Calculated properties

We ran HSE06 ΔSCF on r²SCAN+rVV10 geometries on a surface Zn atom (bonded to 3 O, and to Cl of the adsorbate; 1.5 Å below the adsorbate-free surface's top heavy atom) beside reacted Cl2 (split into Cl (on Zn) and Cl (on O and Zn)) on clean surface of InGaZnO$_4$ in the amorphous phase (coverage 0.86 per nm²) (remark: its lab check passed, but had no case like this; one small patch, and a learned potential made the glass; other products may be lower) and found that its XPS chemical shift of Zn 2p3/2 from the substrate component is 0.31 eV. We ran ωB97M-V//ωB97X-D3(BJ) on the removal of one hydrogen atom from a free CH$_2$FCH=CH$_2$ molecule to leave CHFCHCH$_2$ (parent molecule: 3-fluoropropene) (remark: not checked against measurements) and found that its bond strength (BDE, 0 K) is 3.53 eV. We ran CCSD(T)//ωB97X-D3(BJ) on the gas-phase dissociative ionization e⁻ + MoMeCl3 → MoMeCl2⁺ + Cl + 2 e⁻ (remark: not checked against measurements) and found that its 0 K thermochemical threshold energy is 12.11 eV. We ran r²SCAN + a Boltzmann size-effect model on CsCl-type AgLi [#221] (averaged over orientations, single crystal with fully diffuse surfaces) (remark: not checked against measurements; its bulk resistivity comes from a calculation that missed its lab check) and found that its resistivity at 295 K for a film thickness of 5 nm is 17.3 μΩ·cm, its resistivity at 295 K for a film thickness of 10 nm is 12.6 μΩ·cm, its resistivity at 295 K for a film thickness of 20 nm is 10.1 μΩ·cm and its resistivity at 295 K for a film thickness of 50 nm is 8.47 μΩ·cm. When the gas-phase reaction Ti(N(CH3)2)2Cl2 → TiH(N(CH3)2)Cl2 + CH3NCH2 is calculated with r²SCAN+rVV10//PBE0-D3(BJ) (remark: the same calculation in ωB97M-V missed its lab check on main-group barriers; the saddle lies below the separated products), the activation enthalpy of an individual reaction step at 298 K is 202.2 kJ/mol. We ran ωB97M-V//ωB97X-D3(BJ) on gaseous AsS2 (name: arsenic disulfide) (remark: spin-contaminated) and found that its E(cation//rearranged cation) − E(cation//neutral) is -1.58 eV. We ran B2GP-PLYP-D3(BJ)//ωB97X-D3(BJ) on gaseous ZrCl3(NH2) (name: amidotrichlorozirconium) (remark: not checked against measurements) and found that its vertical ionization potential is 10.43 eV, its AIE is 9.72 eV, its E(neutral) − E(anion) with both at the neutral equilibrium geometry is 0.43 eV, its adiabatic electron affinity EA_ad is 0.96 eV and its vertical detachment energy of the anion is 1.53 eV. We ran a mean-field microkinetic model on optB88-vdW//rev-vdW-DF2 (worse than guessing on published processes) on the three-pulse thermal ALD process for MoSi$_2$ with MoI$_4$ first, SiH$_4$ second and H$_2$ third on Si-terminated tetragonal MoSi$_2$(112) (doses: 10 Pa for 2 s then 100 Pa for 10 s then 100 Pa for 10 s, with 5 s purges) (remark: this model missed its lab check; growth from the precursor alone may be false; saturation is unsure, as dense layers rebuild the surface; a dose's limit may be the assumed depth at some temperatures) and found that its lower bound of the atomic layer deposition temperature window, scanned over 50–400 °C is 325 °C and its maximum ALD window temperature in a 50–400 °C scan is 375 °C.